r²SCANh gives Li4AuCl5 (P-1) a calculated electronic band gap of 3.64 eV.
hybrid DFT (HSE06) gives I6 Sr1 Th2 (C2/m, No. 12) a calculated electronic band gap of 0.82 eV.
rev-vdW-DF2 predicts that F2 H1 O2 P1 (Cmc2_1, No. 36) has a calculated electronic band gap of 5.80 eV.
Experimentally, Li2CdSiS4 (Pmn21) has a band gap of 3.76 eV (orthorhombic). hybrid DFT (HSE06) gives wurtz-stannite Li2CdSiS4 a calculated electronic band gap of 3.93 eV.
r²SCANh predicts that N6 Na3 O2 Sc1 (R-3m, No. 166) has a calculated electronic band gap of 4.64 eV.
DD-r²SCANH with spin-orbit coupling gives SrH2 (Fm-3m) a calculated electronic band gap of 2.88 eV.
DFT (r2SCAN) predicts that I1 Sn1 Th1 (P4/nmm, No. 129) has a calculated electronic band gap of 0.00 eV.
hybrid DFT (HSE06) predicts that Au4 S1 Se1 (P-43m, No. 215) has a calculated electronic band gap of 3.07 eV.
r²SCAN+rVV10 predicts that Ag1 Bi2 Na1 Te4 (P2/m, No. 10) has a calculated electronic band gap of 0.22 eV.
an optimally tuned hybrid with spin-orbit coupling predicts that Al2 Mg1 Se4 (R-3m, No. 166) has a calculated electronic band gap of 2.74 eV.
r²SCAN+rVV10 gives Cr1 H1 Li3 O5 (R3m, No. 160) a calculated electronic band gap of 2.90 eV.
hybrid DFT (HSE06) gives Tl2HgSiTe4 (P4/nbm) a calculated electronic band gap of 0.75 eV.
hybrid DFT (HSE06) predicts that Cu1 Na1 Se2 Sn1 (P3m1, No. 156) has a calculated electronic band gap of 1.10 eV.
hybrid DFT (HSE06) gives La1 O6 Ta1 Ti1 (P312, No. 149) a calculated electronic band gap of 5.22 eV.
hybrid DFT (HSE06) predicts that Po1 Sb2 Te2 (R-3m, No. 166) has a calculated electronic band gap of 0.13 eV.
r²SCAN+U predicts that NaCrTiO4 (Pnma) has a calculated electronic band gap of 1.81 eV.